Simulation summary

1. intermetallic HfCo5 (space group F-43m), (110) slab: r²SCAN surface energy σ 2.4 J m⁻²
2. cadmium hydroxyfluoride (Cd(OH)F) (space group R3m), (02-21) slab: r2SCAN+rVV10 surface energy σ 0.7 J m⁻²
3. alpha-PbO2-type SnO2 (space group Pbcn), (110) surface: r²SCAN surface energy σ 1.5 J m⁻²
4. Cu3AuO4 (copper gold oxide) (space group P-6m2), (20-21) slab: r²SCAN surface energy σ 0.9 J m⁻²
5. scandium borate (ScBO3) (space group C2/c), (31-1) slab: r²SCAN surface energy σ 0.8 J m⁻²
6. cuprous oxide (Cu2O) (space group P21/m), (100) slab: r2SCAN+U+rVV10 surface energy σ 0.8 J m⁻²
7. intermetallic Pd2AuAl (space group P4/mmm), (102) slab: r²SCAN surface energy σ 1.4 J m⁻²
8. LaMoN3 (lanthanum molybdenum nitride) (space group C2/c), (110) slab: r²SCAN surface energy σ 0.8 J m⁻²
9. intermetallic NbZn2Al (space group P4/mmm), (112) slab: r²SCAN surface energy σ 2.0 J m⁻²
10. Ti3H (titanium hydride) (space group P-3m1), (0001) slab: r²SCAN surface energy σ 0.2 J m⁻²
11. Ba2Ca3O9 (space group C2), (010) slab: r²SCAN surface energy σ 0.7 J m⁻²
12. gamma-titanium aluminide (space group P4/mmm), (110) slab: r²SCAN surface energy σ 1.7 J m⁻²